* clean (0001) surface of cobalt, Se atom (bonded to 3 Co of the surface) of reacted H2Se (split into Se (on Co) and 2 × H (on Co)), surface coverage 1.19 nm⁻²: r²SCAN ΔSCF on r²SCAN+rVV10 geometries (remark: not checked against measurements; other products may be lower) Se 3d5/2 BE shift from Se with 2 bonded H neighbors in H2Se vapor (WF of the adsorbate-free surface added) -4.03 eV, Se 3d5/2 binding-energy shift excluding final-state relaxation, with the pre-adsorption surface work function added (reference: Se bonded to 2 H in gas-phase H2Se) 0.38 eV, final-state (FS) term of the Se 3d5/2 CLS (ref. Se bound to 2 H in H2Se gas, adsorbate-free surface WF added) -4.41 eV